Simulation summary

1. Cu16Fe8GeSi7Se32 in C2: DFT (r2SCAN) ρ 5.23 g/cc, E_hull (compound itself excluded from the hull) 20 meV/atom, atomization energy per atom 3.76 eV atom⁻¹
2. rhombohedral La6WO12 in R-3: DFT-PBEsol ρ 6.75 g/cc, E_hull (compound itself excluded from the hull) -15 meV/atom